{"formula": "orthorhombic ZnNa2SiS2Se2", "sg": "Fmm2, #42", "xc": "SCAN0", "calculated band-gap energy [eV]": 3.03}
{"formula": "orthorhombic Au3Pt2Y", "sg": "Imm2, #44", "xc": "MS1", "calculated band-gap energy [eV]": 0.00}